Calculated properties

| formula | symmetry | case | functional | remark | saddle-point volume minus initial-state volume for a jump along c [Å³] | Vineyard attempt frequency along c [THz] | absolute value of the imaginary vibrational frequency at the transition state for the jump along the c axis [THz] |
|---|---|---|---|---|---|---|---|
| MoSi2 (molybdenum silicide) | I4/mmm | native Mo interstitial | r²SCAN | not checked against measurements; its lowest form is Mo on Si's site plus Si interstitial; a lower path may exist | 4.1 | 13 | 2.3 |